Q: What does DD-r²SCAN give for a Lu–Lu defect pair (Lu(Hf)–Lu(Hf)) in monoclinic hafnium oxide [P2_1/c, no. 14] (net spin 1 μB at charge -1 and 0 μB at charge -2, in a metastable form at charge -2) (remark: one charge is never the lowest (negative U); the pair isn't bound at some charges)?
A: The generalised configuration coordinate offset ΔQ between the -1 and -2 charge states is 3.52 amu^½ Å and the largest single-atom relaxation between charge states -1 and -2 is 0.19 Å.

Task: estimate the r2SCAN meta-GGA result for a Hf–H defect pair (Hf(Al)–H(i)) in wurtzite aluminum nitride [P6_3mc, no. 186] (charge -1, C1 symmetry, local vibrational mode: the 3rd highest of 3).
Answer: Δω_harm (H→D at the defect) -338.9 cm-1 and harmonic H/D frequency ratio with the defect's H replaced by D 1.359

Q: What does r2SCAN meta-GGA give for a Ga atom (bonded to 6 O; 3.56 Å from the defect) at interstitial H (charge -1; as H on metal; nearest metals Zn at 1.7 Å, Ga at 1.7 Å, Zn at 2.5 Å, Ga at 2.9 Å and Ga at 3.1 Å) in amorphous oxide of Ga and Zn in the atomic ratio 5:1 (remark: such values missed their lab check; a learned potential made the glass; usually not the lowest form at this charge)?
A: The ⁷¹Ga C_Q is 21.0 MHz and the η (EFG) is 0.81.

Q: What does r²SCAN+rVV10 give for GaN(10-10) whose top Ga and N atoms each bear one F and one H respectively, after adsorbing 4.1 HF per nm² (0.99 nm² cell) (remark: a rebuilt layer, which a real surface needn't reach)?
A: The E_v of the slab's upper half relative to E_vac is -7.85 eV and the E_LUMO − E_vac for the upper half of the slab is -5.24 eV.

Q: What does transition-state theory with Eckart tunneling on PBE0-D3(BJ)//ωB97X-D3(BJ) give for the exchange reaction WO2(CH3)Cl(g) + Al(CH3)3(g) → WO2(CH3)2(g) + Al(CH3)2Cl(g) (remark: not checked against measurements; overstated, as the saddle lies below the reactants; the pair may be trapped as a complex)?
A: The log10 k at 100 °C (high-pressure limit, k in cm³ molecule⁻¹ s⁻¹) is -9.8, the log10 k at 200 °C (high-pressure limit, k in cm³ molecule⁻¹ s⁻¹) is -10.9, the log10 k at 300 °C (high-pressure limit, k in cm³ molecule⁻¹ s⁻¹) is -11.8 and the log10 k at 400 °C (high-pressure limit, k in cm³ molecule⁻¹ s⁻¹) is -12.3.

Q: What does r2SCAN meta-GGA give for (100) cleavage with Ga replacing Mo atoms at the fracture plane in cubic Mo (molybdenum) [Im-3m, no. 229] (2.52 Ga per nm² or 1 per 4 primitive cells of the plane, neutral cell, cut between atomic planes 1.58 Å apart) (remark: r2SCAN probably overstates the clean faces' magnetism)?
A: The rigid separation energy in the large-separation limit is 6.739 J/m².

Q: What does rev-vdW-DF2//r²SCAN+rVV10 give for the etch step HF(g) → F (on 1 Ta) + H (on 1 OH) (HF splitting its H-F bond, starting over Ta and O) on amorphous Ta2O5 with 4.7 OH per nm² (1.27 nm² cell) (remark: not checked against measurements; one patch of a glass that a learned potential made; the surface is metastable, as it has a lower form)?
A: The E_ads of the reactant (negative if bound) is -1.00 eV, the reaction energy ΔE_r (product relative to isolated reactants) is -0.61 eV and the energy of the same dissociation from the separated reactants to its lowest product found, which may be bonded otherwise than in the equation is -1.16 eV.

Q: What does r²SCAN-D4/SMD//B3LYP-D4 give for the aq. reaction forming In(NH2)2(NH3)(OOH) plus In(NH2)3(NH3) from H2O2 plus In(NH2)2(NH3)(NHIn(NH2)2(NH3)) (undissociated molecules at 1 mol/L in pure water, no explicit solvent) (remark: checked against only a few measurements)?
A: The Δ_rG(25 °C) is -27.7 kJ/mol.

Q: What does r²SCAN+rVV10 give for wz-GaN:Be,Ge with 4.17% Be and 4.17% Ge as percentages of all cation sites (stress-free, one quasi-random Ga44Be2Ge2N48 cell)?
A: The density (ρ) is 6.062 g/cm³, the effective polar phonon frequency perpendicular to the c axis is 559 cm-1 and the effective polar-mode frequency along the c-axis is 536 cm-1.

Task: estimate the r²SCAN+rVV10 result for the band of the C-H stretch of CH bonded to three C (16 modes per cell) on diamond(111), with one H on each top C atom (0.9 nm² cell).
Answer: intensity-weighted mean harmonic frequency 2949 cm-1, anharmonic wavenumber estimated from a Morse potential 2813 cm-1 and harmonic frequency of the deuterated isotopologue (D replacing H) 2168 cm-1

Q: What does RPBE//rev-vdW-DF2 give for the elementary step Ru(acac)2(CO)2* → Ru(CH3C(O)CHC(CH2)O)(acac)(CO)2* + H* on Ru(10-15) with 10.6 B nm⁻² preadsorbed (1.69 nm² cell, acac: acetylacetonate) (remark: the search may have missed a lower arrangement of the layer; the clean surface was searched harder than the layer; it binds differently on the clean surface)?
A: The ΔΔE_TS (covered − clean, each vs. gas phase) is -0.14 eV.

Task: estimate the r2SCAN meta-GGA result for an O atom (bonded to 2 Ga and 1 Zn; 3.07 Å from the defect) at interstitial H (charge -1; as a hydroxyl; nearest metals Ga at 2.4 Å, Ga at 2.5 Å, In at 3.1 Å, Ga at 3.3 Å and Ga at 3.3 Å) in amorphous In-Ga-Zn-O (In:Ga:Zn = 1:2:1) (remark: not checked against measurements; a learned potential made the glass; metals trap two of the electrons, and in HSE06 such forms are almost never as stable as charge +1; includes a lasting rearrangement of the glass; without the cell's charged background, about 0.2 eV higher per unit of positive charge; with the core hole its sign may differ).
Answer: initial-state O 1s binding energy relative to the average for oxygen in the defect-free film -0.42 eV and initial-state chemical shift of the O 1s XPS binding energy from the same atom's defect-free value 0.05 eV

Task: estimate the PBEsol at r²SCAN's lattice result for a vacancy–H defect pair (v(In)–H(i)) in CuAu-type InGaAs2 (In and Ga in alternate (001) planes (the real alloy is mostly random), charge -2, Cs symmetry).
Answer: H–As bond length at the defect (64-site supercell, single k-point) 1.539 Å

Q: What does HSE06-D3(BJ)//r²SCAN+rVV10 with a ωB97M-V cluster correction give for the reaction In-O-H* + SiH3(NiPr2) → In-O-SiH3* + HNiPr2 (next cycle's ligand exchange; following O-H* + InMe3 → O-InMe2* + CH4 and then O-InMe2* + H2O → O-InMe(OH)* + CH4 and then O-InMe(OH)* + H2O → O-In(OH)2* + CH4; the grafted In is bonded to one O and one OH of the surface) on OH-terminated α-cristobalite SiO2(101) with 4.9 OH nm⁻² as single silanols (1.63 nm² cell) (remark: r2SCAN+rVV10 missed its lab check on barriers; a barrierless path may exist; a lower path may exist; other bonds change too; the starting surface has a lower form)?
A: The reverse barrier height measured from the adsorbed product state is 1.64 eV and the overall E_a (max. rise from any state to a later state, incl. desorption) is 1.38 eV.

Task: estimate the ωB97X-D3(BJ) result for the protolytic cleavage of a ligand from ScBr3 by CH3C(O)OH yielding Sc(CH3C(O)O)Br2 and HBr in the gas phase.
Answer: activation entropy at 298 K and 1 bar relative to the separated reactants on the singlet surface -167.5 J/(mol K) and zero-point energy of the singlet transition state relative to the separated reactants -12.8 kJ/mol

Task: estimate the optB88-vdW//rev-vdW-DF2 result for the bond scission of adsorbed Al(CH3)2Cl that gives Al(CH3)2* and Cl* on rhodium (100) (remark: the same calculation in rev-vdW-DF2 missed its lab check; it probably has a faster way to split).
Answer: intrinsic activation energy of the surface step, from the adsorbed reactant 0.21 eV and energy of the activated complex relative to the reactant in the gas phase -1.94 eV